When a Fe<sub>Rh</sub> center in Zr<sub>5</sub>Rh<sub>2</sub>Pt (Fmmm) (sublattice concentration 1/8) is calculated with r²SCAN+rVV10, the electronic DOS in a window of about ±0.4 eV centered on the Fermi energy is 0.999 states/eV per atom.